Calculated properties

[r²SCAN on r²SCAN+rVV10 geometries] pristine Ru(0001), surface Ru atom (bonded to 9 Ru, and to O of the adsorbate; 0.1 Å above the adsorbate-free surface's top heavy atom; one of 4 alike) beside the adsorbed product of the step MoO2Cl2 → MoOCl2* + O*, coverage 0.99 per nm² (remark: the product may have lower forms): Bader charge of Ru (ground state) = 0.26 e, Bader charge of Ru (with the core hole, counting its charge) = -0.05 e, range of the initial-state Ru 3d5/2 shifts over the like atoms (highest less lowest) = 0.10 eV